Crystal  System  Method  Remark  Result
Cd-substituted Si3Ge (P-4m2, 6.25% of Ge atoms replaced, dopant density 7.5×10²⁰ cm⁻³)  ordered alloy, periodic array of neutral dopants, at the undoped r2SCAN lattice, no spin-orbit coupling  LAK on r2SCAN geometries  not checked against measurements; its carriers are neither clearly free nor bound; the valence band edge is ill-defined  calculated mean energy of the majority-spin in-gap impurity band above the valence band maximum 0.12 eV; calculated offset from the valence band maximum to the bottom of the majority-spin in-gap dopant band -0.15 eV; calculated energy above E_v of the top of the majority-spin impurity band in the band gap 0.32 eV; fractional occupancy f of the majority-spin impurity band within the gap 49 %; percentage cadmium character of the dopant-induced in-gap band in the majority spin channel 15 %; contribution of the atoms neighboring Cd to the majority-spin in-gap impurity band 25 %
Se-site-doped 2H-WSe2 (P63/mmc) with an atomic ratio F/(Se + F) of 1% (3.2×10²⁰ cm⁻³)  bulk layered crystal, periodic array of neutral dopants, at the undoped r2SCAN+rVV10 lattice, site symmetry m, no spin-orbit coupling  r2SCAN on r2SCAN+rVV10 geometries  not checked against measurements; another form is close in energy, and other methods may prefer it  calculated mean energy of the majority-spin in-gap impurity band above the valence band maximum 0.38 eV; calculated offset from the valence band maximum to the bottom of the majority-spin in-gap dopant band 0.37 eV; calculated energy above E_v of the top of the majority-spin impurity band in the band gap 0.38 eV; fractional occupancy f of the majority-spin impurity band within the gap 100 %; percentage fluorine character of the dopant-induced in-gap band in the majority spin channel 6 %; contribution of the atoms neighboring F to the majority-spin in-gap impurity band 62 %
Zn-site-doped ZnTe (F-43m) with 5.6×10²⁰ In atoms per cm³ (3.12% of that sublattice)  periodic array of neutral dopants, at the undoped r2SCAN+rVV10 lattice, no spin-orbit coupling  TASK on r2SCAN geometries  not checked against measurements  calculated mean energy of the majority-spin in-gap impurity band above the valence band maximum 1.97 eV; calculated offset from the valence band maximum to the bottom of the majority-spin in-gap dopant band 1.71 eV; calculated energy above E_v of the top of the majority-spin impurity band in the band gap 2.04 eV; fractional occupancy f of the majority-spin impurity band within the gap 100 %; percentage indium character of the dopant-induced in-gap band in the majority spin channel 28 %; contribution of the atoms neighboring In to the majority-spin in-gap impurity band 56 %
In-site-doped InP (F-43m) with 6.1×10²⁰ Zr atoms per cm³ (3.12% of that sublattice)  periodic array of neutral dopants, at the undoped r2SCAN+rVV10 lattice, site symmetry -42m, no spin-orbit coupling  LAK on r2SCAN geometries  not checked against measurements; another form is close in energy, and other methods may prefer it  calculated mean energy of the majority-spin in-gap impurity band above the valence band maximum 1.43 eV; calculated offset from the valence band maximum to the bottom of the majority-spin in-gap dopant band 1.37 eV; calculated energy above E_v of the top of the majority-spin impurity band in the band gap 1.47 eV; fractional occupancy f of the majority-spin impurity band within the gap 100 %; percentage zirconium character of the dopant-induced in-gap band in the majority spin channel 66 %; contribution of the atoms neighboring Zr to the majority-spin in-gap impurity band 6 %